1. O vacancy near the a-HfO2/monolayer-WS2 interface, 4.3 Å into the amorphous HfO2 from interface 2, at a site bonded to 4 Hf, Fermi level at the VBM of monolayer WS2, against O2 molecules: r2SCAN+rVV10 (remark: one site in one model; includes a wider rearrangement of the stack; not converged with the cell's size; a lower structure may be missing; not checked against measurements) defect formation energy in charge state +2 0.90 eV
2. hexagonal Co (#194), in tension along [10-11], other stresses relaxed: DFT-PBEsol bond length d of the most stretched Co–Co pair at a tensile strain of 8.1% 2.710 Å, bond length d of the most stretched Co–Co pair at a tensile strain of 8.8% 3.011 Å, bond length d of the most stretched Co–Co pair at a tensile strain of 10% 3.123 Å
3. HfO2 (Pca21), F on O's site next to Sr on Hf's site, charge 0, spin 1/2, on the O site with 3 Hf at a mean 2.10 Å, about C1 symmetry, nucleus: O with 1 O at 2.07 Å and 4 Hf at 2.17 to 2.33 Å, 2.07 Å from the atom with the most spin: hybrid DFT (HSE06) (remark: this charge is never the stable one; the electron may be partly the host's own) p-projected spin magnetization within the atom's PAW sphere 0.308 electrons
4. the second transition state in the aqueous cleavage of the Si-N bond of SiF3-N(CH3)SiH3 (a cluster model of SiCN) by HF, 3 further explicit waters, etchant at 1 mol/L, associative path; at this point: H transfer: ωB97M-V/SMD//B3LYP-D4 WBI(Si–N_leaving) 0.63, central Si atomic charge (IAO) 2.02 e, leaving-nitrogen IAO charge -0.94 e
5. H2Se/monoclinic ZrO2(-111) adsorption system, bare surface, coverage 0.75 per nm², intact: ωB97M-V//r2SCAN+rVV10 (remark: not checked against measurements; at best metastable, as a reacted form is lower in r2SCAN+rVV10) E_ads (negative for stable adsorption) -0.64 eV
6. adsorbate-free Ag(111) surface, ordered monolayer of the carboxylic acid C7H6O2 (R-COOH → RCOO* + ½ H2, R = phenyl), 3.47 molecules per nm², 1 per cell: optB88-vdW on rev-vdW-DF2 geometries (remark: this kind of calculation missed its lab check; such changes were mostly too negative; noisy by about 0.05 eV) work function change upon coating -0.58 eV
7. monoclinic Ga2O3, pair made of a Li-for-Ga substitution and a Zr-for-Ga substitution (Li_Ga–Zr_Ga), in its lowest form at each charge: DD-r2SCAN (remark: the supercell may bias an open shell's anisotropy; not checked against measurements) minimum eigenvalue of the elastic dipole tensor P(q = +1), electron chemical potential at the VBM (positive for a defect that expands the host) 11.7 eV, middle eigenvalue of the elastic dipole tensor, charge state +1, EF at the valence band maximum (positive for lattice expansion) 13.2 eV, maximum eigenvalue of the elastic dipole tensor Pij for q = +1 and EF = E_VBM (positive = expansive) 14.7 eV
8. wurtzite Al0.75Sc0.25N doped with O (6.25% of anion sites), charge-compensated by cation vacancies (2.08% of cation sites), (0001) film at +2% biaxial strain, one quasi-random Al35Sc12N45O3 cell: r2SCAN+rVV10 average QTAIM atomic charge of N -2.35 e